DFT results

Task: estimate the DFT (LDA) result for Cd3O8Sn5 in Imm2 (remark: doubtful: the gap is so narrow that the bands may be inverted).
Answer: harmonic average of the effective mass of holes over crystal directions 0.474 m₀

Task: estimate the revPBE+D3 result for GeMg2O6Sn in R3 (+2% [11-20] uniaxial strain, lateral dimensions fixed) (remark: doubtful).
Answer: harmonic average of the effective mass of holes over crystal directions 2.019 m₀

Measurements on AgBr (Fm-3m) find a hole mass of 0.79 m_e (single crystal, polaron mass; one of two values from band anisotropy, cyclotron resonance).
Q: What does DFT-PBEsol give for rock-salt silver bromide?
A: The harmonic average of the effective mass of holes over crystal directions is 0.495 m₀.

Task: estimate the DFT-PBE result for Sn2HfGeP4 in Cm.
Answer: harmonic average of the effective mass of holes over crystal directions 0.824 m₀

Q: What does GLLB-SC give for C2K2Pt in P-3m1 (-2% (0001) biaxial strain) (remark: doubtful: the differences between the cells may be largely numerical noise or rounding)?
A: The harmonic average of the effective mass of holes over crystal directions is 0.566 m₀.

Q: What does DFT-PBE give for AlCdTe4Tl in I-4 (same cell size and shape as CdAlInTe4)?
A: The harmonic average of the effective mass of holes over crystal directions is 0.191 m₀.

Task: estimate the DFT (LDA) result for a sheet of In2TeSe (+1% biaxial strain in its plane).
Answer: harmonic average of the effective mass of holes over crystal directions 0.725 m₀, E_strained − E_unstrained 1.159 meV/atom and mean normal membrane stress (tension positive) 0.327 N/m

Task: estimate the DFT (r2SCAN) result for ordered Hf0.5Zr0.5O2 in P21212.
Answer: harmonic average of the effective mass of holes over crystal directions 2.572 m₀

Q: What does LDA+U give for MgZn2O3 in P3m1 (remark: doubtful)?
A: The harmonic average of the effective mass of holes over crystal directions is 0.663 m₀.

Q: What does DFT (LDA) give for ordered Sc0.5Ga0.5N in P-4m2 (ε_[100] = +4.5%, uniaxial)?
A: The harmonic average of the effective mass of holes over crystal directions is 1.329 m₀, the E_strained − E_unstrained is 13.29 meV/atom and the tension-positive uniaxial stress is 7.179 GPa.

Task: estimate the DFT (r2SCAN) result for N8Si3Zr3 in C2 (remark: doubtful).
Answer: harmonic average of the effective mass of holes over crystal directions 1.545 m₀

Task: estimate the DFT-PBEsol result for LiNbS3 in R-3 (ε_[1-100] = -0.75%, uniaxial).
Answer: harmonic average of the effective mass of holes over crystal directions 0.734 m₀, E_strained − E_unstrained 0.276 meV/atom and tension-positive uniaxial stress -0.540 GPa